Simulation summary

formula; symmetry; method; result
Sc2PdPt2Zn; Ibam; r²SCAN; resistivity–mean free path product along the worst axis 30.1 ×10⁻¹⁶ Ω m²
Zr2Ru; P4/mmm; r²SCAN; "Zr–Ru nearest-neighbor distance 2.83 Å; Zr–Zr nearest-neighbor distance 3.14 Å"
Y3Co4Ga2; C2/m; r²SCAN; "ħω_p 2.97 eV; rms Fermi velocity ⟨v_F²⟩^(1/2) 3.34 ×10⁵ m/s; ρ·λ 22.1 ×10⁻¹⁶ Ω m²; smallest principal plasma frequency 2.12 eV; max. plasma freq. 3.86 eV; ρλ along the most favorable axis 13.5 ×10⁻¹⁶ Ω m²"
Al10V; #227; r²SCAN; "vanadium electric field gradient (Vzz) -2.66 ×10²¹ V/m²; asymmetry parameter of the electric field gradient at V 0.00; modulus of the vanadium nuclear quadrupole coupling e²Qq/h 3.35 MHz; max. NQR freq. (V) 0.717 MHz"